Simulation summary

YRh3 (P63/mmc); DFT (r2SCAN); calculated band gap Eg: 0.00 eV; vs lab value: band gap = 0 eV (CeNi3 type, a metal, no gap)
Ba2GeSb2 (P2_1/c, monoclinic); r2SCAN+rVV10; calculated band gap Eg: 0.48 eV
Mg3(AsO4)2 (I-4, tetragonal); hybrid DFT (HSE06); calculated band gap Eg: 5.45 eV
La4Co2Sn5 (C2/m); DFT (r2SCAN); calculated band gap Eg: 0.00 eV
NaCa2OsO6 (P2_1/c, monoclinic); hybrid DFT (HSE06); calculated band gap Eg: 1.20 eV
Ag2ZnAlSe4 (I-4, tetragonal); r2SCAN+rVV10; calculated band gap Eg: 0.00 eV
RbYFeBr6 (C2, monoclinic); hybrid DFT (HSE06); calculated band gap Eg: 3.83 eV
MgGeF6 (P312, trigonal); hybrid DFT (HSE06); calculated band gap Eg: 8.55 eV
alpha-Zr(HPO4)2·H2O; r2SCAN+rVV10; calculated band gap Eg: 5.56 eV
AlSiS3 (P-31m, trigonal); hybrid DFT (HSE06); calculated band gap Eg: 3.11 eV
Sc2IrSi (P2_1/m, monoclinic); DFT (r2SCAN); calculated band gap Eg: 0.00 eV
La6BiSb5 (C2/m); hybrid DFT (HSE06); calculated band gap Eg: 0.00 eV
K2NaPu3O12 (R-3m); hybrid DFT (HSE06); calculated band gap Eg: 2.49 eV
Fe3(O2)4(PO4)2 (P-1); hybrid DFT (HSE06); calculated band gap Eg: 2.39 eV
Zr3BrCl7 (P3m1, trigonal); r2SCAN+rVV10; calculated band gap Eg: 1.06 eV
Hg3SnS2F6 (P-3m1, trigonal); hybrid DFT (HSE06); calculated band gap Eg: 4.53 eV